First-principles data

harmonic transition-state theory on RPBE//rev-vdW-DF2 gives the reaction Rh(cod)(Cp)* → Rh(cyclo[CCH2CH2CHCHCH2CH2CH])(Cp)* + H* on Rh(211) (cod: 1,5-cyclooctadiene) a common logarithm of the rate constant of the back reaction in s⁻¹ per site, at 300 °C and unit coverages of -6.5 and a log10 of the reactive sticking coefficient at 300 °C of -9.3.
harmonic transition-state theory on optB88-vdW//rev-vdW-DF2 gives the ligand-dissociation step Ru(cyclo[C(CH2CH2)CHCHCHCHCH])(CH2CHCHCH2)* ⟶ Ru(CH2CHCHCH2)* + cyclo[C(CH2CH2)CHCHCHCHCH]* at the Ru(10-15) surface (remark: the same calculation in rev-vdW-DF2 missed its lab check on barriers; the barrier may be too low, as DFT didn't follow the whole path) a common logarithm of the rate constant of the back reaction in s⁻¹ per site, at 300 °C and unit coverages of 5.7.
harmonic transition-state theory on RPBE//rev-vdW-DF2 gives the N-transfer step from adsorbed NH2N to the Mo(111) surface, NH2N* → NH2* + N* (remark: a lower minimum than the products' lies just after the saddle) a common logarithm of the rate constant of the back reaction in s⁻¹ per site, at 300 °C and unit coverages of -7.6.
harmonic transition-state theory on RPBE//rev-vdW-DF2 predicts that dissociation of adsorbed cyclo[CH(SiCl)CHCHCHCH] into adsorbed Cp and adsorbed SiCl on Si-terminated C54-TiSi2(111) (remark: the surface itself rearranges) has a common logarithm of the rate constant of the back reaction in s⁻¹ per site, at 300 °C and unit coverages of 7.9.
harmonic transition-state theory on RPBE//rev-vdW-DF2 predicts that SiCl3F* → SiCl3* + F* on the Si-terminated tetragonal MoSi2(112) surface has a common logarithm of the rate constant of the back reaction in s⁻¹ per site, at 300 °C and unit coverages of -9.5 and a log10 of the reactive sticking coefficient at 300 °C of -17.8.